According to HSE06-D3(BJ)//r²SCAN+rVV10, the etch step (*Si)3Si• + Cl2(g) → (*Si)3SiCl + Cl(g) (the dangling bond taking Cl from Cl2) on (111) surface of silicon with every outermost atom terminated by a single hydrogen atom (1.15 nm² supercell) (remark: its k-points omit Γ, so the gap may be too wide) has a computed electronic gap of the starting thin slab model, counting surface states of 1.49 eV, a slab valence band maximum (VBM) including surface states, relative to vacuum, before reaction of -5.30 eV and a LUMO level of the slab before the etch step (E_vac = 0) of -3.80 eV. According to HSE06-D3//r²SCAN+rVV10, [AlMe2Cl]2 adsorbed on hydroxylated α-Al2O3(0001), with 15.3 bridging OH per nm² (coverage 0.73 per nm², intact) (remark: not checked against measurements; partly dissociated, with a bond stretched by over 18%) has a binding energy to the surface (negative if bound) of -1.82 eV. According to r²SCAN, bcc W(100) under a thin melt-quenched Ta layer (30×10¹⁴ atoms/cm² in the layer, 2-sample average, 161 Å² lateral cell) (remark: a learned potential made the layer; the bare face reconstructs in this cell; the samples are probably one ordered structure) has an average W–Ta bond length between deposited atoms and the substrate of 2.97 Å. According to LAK on r²SCAN geometries, a Zn atom (bonded to 3 O; to 5 O without the defect; 2.36 Å from the defect) at an O vacancy holding two H (charge +2; as one H on metal and a hydroxyl; the missing O was bonded to 1 Ga and 3 Zn; nearest metals Ga at 1.7 Å, Zn at 2.1 Å, Zn at 2.2 Å, Zn at 2.7 Å and Ga at 3.0 Å) in a-InGaZnO (In:Ga:Zn = 1:3:2) (remark: such values missed their lab check; a learned potential made the glass; includes a lasting rearrangement of the glass) has a ⁶⁷Zn NMR quadrupolar coupling parameter C_Q of 43.9 MHz. At the harmonic transition-state theory on r²SCAN+rVV10//rev-vdW-DF2 level, CH2CHCHCH2O(ads) → CH2CHCHCH2(ads) + O(ads) on the Ru(0001) surface (remark: the same calculation in rev-vdW-DF2 missed its lab check on barriers) shows a log₁₀ of the forward rate constant kf (s⁻¹) at 200 °C of 6.1, a log₁₀ of the forward rate constant kf (s⁻¹) at 300 °C of 7.4, a log₁₀ of the forward rate constant kf (s⁻¹) at 400 °C of 8.4 and a log10 kb (s⁻¹ per site, unit coverages) at 300 °C of -3.8. At the rev-vdW-DF2 level, an adlayer of 1,5-cyclooctadiene on the Pt(111) surface (1.69 nm² cell, cod: 1,5-cyclooctadiene) (remark: not checked against measurements; at best metastable in rev-vdW-DF2; a forced packing, past saturation) shows a mean adsorption energy (per adsorbate, negative for favorable adsorption) at a surface density of 4.7 nm⁻² of 0.36 eV. At the ωB97M-V//ωB97X-D3(BJ) level, gaseous Hf(NEtMe)4 (name: tetrakis(ethylmethylamido)hafnium (TEMAH)) shows an energy of the optimised cation relative to the vertically ionised molecule of -0.60 eV. According to optB88-vdW//rev-vdW-DF2, NH2* → NH* + H* on Al/Ni-terminated NiAl(110) (remark: not checked against measurements) has a ΔE of reaction with adsorbates at infinite separation of -0.14 eV. According to RPBE//rev-vdW-DF2, Al(N(CH3)2)2Cp adsorbed on Al-terminated Al3Ti(110) (remark: the same calculation in rev-vdW-DF2 missed its lab check) has a formation energy E_f with respect to Al(N(CH3)2)2Cp(g) of -0.74 eV and a formation energy referenced to solid Al and gas-phase CH4, NH3 and H2 of 10.23 eV. According to RPBE//rev-vdW-DF2, an adsorbate layer of SiCl on CoSi2(111) with Si termination (1.12 nm² surface supercell) (remark: not checked against measurements; lies above a mixture of thinner and denser layers in rev-vdW-DF2) has a ΔEf per adsorbate at θ = 3.6 nm⁻² (ref. SiH4(g), HCl(g), H2(g)) of -1.09 eV and a ΔEf per adsorbate at θ = 9.0 nm⁻² (ref. SiH4(g), HCl(g), H2(g)) of -0.66 eV. At the PBEsol level, an ordered substitutional alloy with Mg occupying 1/16 of the Ge sites in germanium (Fd-3m, No. 227) (charge-neutral Ge15Mg cell with F-43m symmetry) shows an average lattice constant a (per host unit cell) of 5.726 Å. At the r²SCAN level, an O atom (bonded to 2 In and 2 Zn at 1.96 to 2.49 Å) in amorphous InGaZnO4 (defect-free, quenched sample 3) (remark: such values missed their lab check; a learned potential made the glass) shows a C_Q(¹⁷O) of 3.88 MHz and an EFG asymmetry parameter η of 0.17.